When rock-salt MgO with 4 Ga for Mg and 2 Mg vacancies per 16 formula units (lowest arrangement found, stress-free, space group C2/m, pseudocubic axes a ≤ b ≤ c) is calculated with PBEsol on r2SCAN+rVV10 geometries (remark: not checked against measurements), the mean Z*aa(Mg) is 2.03 e, the average Born effective charge of Mg along the b axis is 2.03 e, the average Born effective charge of Mg along the c axis is 1.94 e, the mean Z*aa(Ga) is 2.83 e, the average Born effective charge of Ga along the b axis is 2.86 e and the average Born effective charge of Ga along the c axis is 3.37 e.